With ωB97M-V//ωB97X-D3(BJ), we obtain for the electron-induced dipolar dissociation of gaseous InH2Br into Br⁻ and InH2⁺ (remark: not checked against measurements) a reaction threshold energy from thermochemistry at 0 K of 7.05 eV. Calculations on monoclinic (P21/c) HfO2 with Ti on 6.25% of the cation sites (clamped to the polar phase's (001) plane at -3% biaxial strain, in its own lowest orientation, one quasi-random Hf30Ti2O64 cell) with HSE06 on r²SCAN+rVV10 geometries (remark: not checked against measurements) yield a calculated energy band gap (counting any defect levels) of 4.80 eV. Calculations on the reaction Si-H + H2O → Si-OH + H2 of one molecule with one Si-H bond in a-Si:H (10% H, H12Si108 cell) (averaged over 3 representative bonds) with rev-vdW-DF2 on r²SCAN+rVV10 geometries (remark: barely checked against measurements; a learned potential made the glass; probably about 0.2 eV too low, to judge by coupled cluster on molecules) yield a transition-state energy above the molecule's lowest state beside the bond of 1.12 eV. Calculations on the electron-induced dipolar dissociation of gaseous RuI3 into I⁻ and RuI2⁺ with PBE0-D3(BJ)//ωB97X-D3(BJ) (remark: not checked against measurements; a ground state's spin is unsure) yield a reaction threshold energy from thermochemistry at 0 K of 7.45 eV.